DFT results

single indium adatom on a bare InP(110) surface by r2SCAN+rVV10 → distance to the nearest P atom (at the easiest hop's saddle) 2.83 Å, height above the clean surface's outermost atom (at the easiest hop's saddle) 1.47 Å, Bader charge (at the easiest hop's saddle) 0.39 e, magnitude of its Hirshfeld spin moment (at the easiest hop's saddle) 0.40 μB